{"formula": "bilayer of a-Hf0.5Zr0.5O2 on top of a-SiO2", "case": "Hf atom (bonded to 5 O at 1.96 to 2.32 Å and 1 Zr at 3.63 Å; 2.1 Å from the defect's centre; 0.9 Å into the amorphous Hf0.5Zr0.5O2 from the interface) at an O vacancy (charge 0; 2.7 Å into the amorphous Hf0.5Zr0.5O2 from the interface) in a stack", "xc": "HSE06", "remark": "one small model of the interface", "ground-state intrinsic atomic orbital (IAO) charge on the hafnium atom [e]": 1.39}